{"compound": "amorphous phase of InGaZnO₄ (3 K/ps quench)", "system": "O atom (bonded to 1 In and 3 Ga; to 1 In and 2 Ga without the defect; 2.88 Å from the defect) at interstitial H (charge -1; as a hydroxyl; nearest metals In at 2.3 Å, Ga at 2.5 Å, In at 2.5 Å, Ga at 2.8 Å and Zn at 3.0 Å)", "method": "HSE06 on r2SCAN geometries", "remark": "such values missed their lab check; a learned potential made the glass; metals trap two of the electrons, and in HSE06 such forms are almost never as stable as charge +1", "quadrupole coupling C_Q of ¹⁷O [MHz]": 1.81}
{"compound": "aqueous conversion of [Ba(C6H5O7)(H2O)5]⁻ (distorted dodecahedral, singlet, ligand bound by 1 alcohol OH and 2 carboxyl O, protonated at coordinated alcohol O) to [Ba(C6H5O7)(H2O)6]⁻ (capped square antiprismatic, singlet, ligand bound by 1 alcohol OH and 2 carboxyl O, protonated at coordinated alcohol O)", "system": "balanced by liquid water; ligand, in any protonation state: citrate", "method": "r2SCAN-D4/SMD//B3LYP-D4 with no outer waters", "remark": "not checked against measurements", "standard Gibbs energy change at 25 °C [kJ/mol]": 18.4}
{"compound": "CHF₂CF₂CH₂F(g) dissociating to CH₂FCF₂(g) and CHF₂(g)", "system": "parent molecule: 1,1,2,2,3-pentafluoropropane", "method": "CCSD(T)//ωB97X-D3(BJ)", "remark": "not checked against measurements", "bond dissociation energy at 0 K [eV]": 4.01}
{"compound": "amorphous TiO2 with 4.1 OH per nm²", "system": "TiCl4 adsorbed on a full inhibitor layer of bis(dimethylamino)dimethylsilane (bound by SiMe2(NMe2)2 + H* → SiC4H12N* + C2H7N; 2.0 per nm²), 1.46 nm² cell, gas at 10 Pa", "method": "transition-state theory on rev-vdW-DF2//r2SCAN+rVV10", "remark": "not checked against measurements; one patch of a glass that a learned potential made; with estimated vibrations", "log10 of the equilibrium fractional coverage by the intact molecule, ignoring reactions (250 °C)": -8.3}
{"compound": "loss of one H atom from adsorbed BHCl₂ to the W(110) surface, leaving BCl₂* and H*", "method": "rev-vdW-DF2", "B-H distance in the transition state (breaking bond) [Å]": 1.90, "magnitude of the transition state's imaginary frequency (rigid slab) [cm-1]": 803, "net Bader charge on the adsorbate in the transition state [e]": -1.01, "zero-point correction to the forward barrier [eV]": -0.12}
{"compound": "Si-terminated bare CoSi₂(111) surface (outermost trilayer Si-Co-Si)", "system": "N atom (in C8H21N2Si; bonded to H, C and Si, and to Si of the surface) of reacted SiH2(NHtBu)2 (split into C8H21N2Si (on Co and Si) and H (on Co and Si)), coverage 0.91 per nm²", "method": "r2SCAN ΔSCF on r2SCAN+rVV10 geometries", "remark": "not checked against measurements; other products may be lower", "core-level N 1s binding-energy shift (relative to N bonded to H, C and Si in gaseous SiH2(NHtBu)2, after adding the adsorbate-free surface's work function) [eV]": 0.55, "initial-state part of the N 1s shift (relative to N bonded to H, C and Si in gaseous SiH2(NHtBu)2, after adding the adsorbate-free surface's work function) [eV]": 3.20, "final-state (screening) part of the N 1s shift (relative to N bonded to H, C and Si in gaseous SiH2(NHtBu)2, after adding the adsorbate-free surface's work function) [eV]": -2.65}
{"compound": "bare C54-TiSi2(001)", "system": "reaction Hf(NMe2)4 → C8H23HfN4* + H* (by C-H scission; Hf(NMe2)4 = tetrakis(dimethylamido)hafnium) at a full inhibitor layer of bis(dimethylamino)dimethylsilane (bound by SiMe2(NMe2)2 → SiC4H12N* + C2H6N*; 1.3 per nm²), 1.57 nm² cell", "method": "rev-vdW-DF2//r2SCAN+rVV10", "remark": "not checked against measurements; a product has no bond to the surface, and might desorb; the slab has a lower form", "reaction energy (from the separated reactants to the adsorbed products) [eV]": 0.84}
{"compound": "isolated neutral Na–Pt atom pair", "system": "lowest electronic state found, relative to the separate atoms", "method": "scalar-relativistic LDA", "remark": "not checked against measurements", "interaction energy (0.6 Å apart) [eV]": 697.5, "interaction energy (0.7 Å apart) [eV]": 407.8, "interaction energy (0.8 Å apart) [eV]": 248.5}